Computed values

crystal	space group	functional	remark	highest-frequency Γ mode without LO–TO splitting [cm^-1]
CsRbH2	R3m	DFT (PBEsol)	without LO-TO splitting	728